First-principles data

CoSi in P2<sub>1</sub>3, No. 198, randomly located silicon vacancy defects (V_Si), defect concentration 6% on the Si sublattice, 3.1 per 100 sites overall, FM starting configuration / PBEsol / density 6.79 g/cm³ / volume change from the perfect crystal with as many sites (uncertain by 0.5 points or more) -1.1 %
tetragonal (P42/nmc) phase of HfO<sub>2</sub> doped with Dy on 6.25% of cation sites, with 1.56% of the O sites vacant for charge compensation, zero external stress, random alloy modelled by one Hf<sub>30</sub>Dy<sub>2</sub>O<sub>63</sub> SQS / r2SCAN+rVV10 / density 10.475 g/cm³ / effective polar phonon frequency 167 cm-1
TiSi in Pnma, No. 62, silicon atoms randomly occupying titanium lattice sites, 12.0 defects per 100 lattice sites, i.e. 24% of the Ti sublattice / PBEsol (remark: the lattice partly rebuilt itself on relaxing) / density 4.00 g/cm³ / volume change from the perfect crystal with as many sites (uncertain by 0.5 points or more) 1.8 %
P42/nmc-phase ZrO<sub>2</sub> with 3.12% Ca cation substitution, charge-compensated by vacancies on 1.56% of O sites, plus uncompensated vacancies on another 3.12% of O sites, zero external stress, random alloy modelled by one Zr<sub>31</sub>CaO<sub>61</sub> SQS / r2SCAN+rVV10 / density 5.953 g/cm³ / effective polar phonon frequency 216 cm-1
tetragonal (P42/nmc) phase of Hf<sub>0.5</sub>Zr<sub>0.5</sub>O<sub>2</sub> doped with Ga on 6.25% of cation sites, with 1.56% of the O sites vacant for charge compensation, on a (001) polar-phase template at -2% epitaxial strain, in its own energetically favored orientation, one Hf<sub>15</sub>Zr<sub>15</sub>Ga<sub>2</sub>O<sub>63</sub> quasirandom configuration / r2SCAN+rVV10 (remark: the tetragonal cell is distorted, and is tetragonal only on average) / density 8.164 g/cm³ / effective polar phonon frequency 242 cm-1
amorphous Sc20Al80, melt-quenched / PBEsol (remark: a learned potential made the glass) / density 2.85 g/cm³
monoclinic (P21/c) Hf0.5Zr0.5O2 with Ge on 6.25% of the cation sites, clamped to the polar phase's (111) plane at +1% biaxial strain, in its own lowest orientation, one quasi-random Hf15Zr15Ge2O64 cell / r2SCAN+rVV10 (remark: the monoclinic phase is strongly distorted) / density 7.677 g/cm³ / effective polar phonon frequency 243 cm-1
Zr-doped wurtzite AlN with Zr on 18.8% of cation sites and charge-compensating vacancies on 6.25% of cation sites, zero external stress, random alloy modelled by one Al<sub>36</sub>Zr<sub>9</sub>N<sub>48</sub> SQS / r2SCAN+rVV10 / density 3.823 g/cm³ / effective polar phonon frequency (perpendicular to c) 607 cm-1 / effective polar phonon frequency (along c) 429 cm-1
(Gd, Nb) co-doped monoclinic ZrO<sub>2</sub> (P21/c) with 3.12% Gd and 3.12% Nb on the cation sites, zero external stress, random alloy modelled by one Zr<sub>30</sub>GdNbO<sub>64</sub> SQS / r2SCAN+rVV10 / density 5.929 g/cm³ / effective polar phonon frequency 344 cm-1
Rh in Fm-3m, No. 225, aluminum atoms randomly occupying rhodium lattice sites, 12.0 defects per 100 lattice sites / PBEsol / density 11.6 g/cm³ / volume change from the perfect crystal with as many sites (uncertain by 0.5 points or more) 0.2 %
polar orthorhombic (Pca21) HfO2 with Y on 6.25% of the cation sites and compensating vacancies on 1.56% of the O sites, (111) film at +1% biaxial strain, one quasi-random Hf30Y2O63 cell / r2SCAN+rVV10 / density 10.018 g/cm³ / effective polar phonon frequency 293 cm-1
HfO<sub>2</sub> (polar orthorhombic, Pca2_1) co-doped with Gd on 6.25% and Ce on 3.12% of cation sites, with charge-compensating vacancies on 1.56% of the O sublattice, zero external stress, random alloy modelled by one Hf<sub>29</sub>Gd<sub>2</sub>CeO<sub>63</sub> SQS / r2SCAN+rVV10 / density 10.195 g/cm³ / effective polar phonon frequency 298 cm-1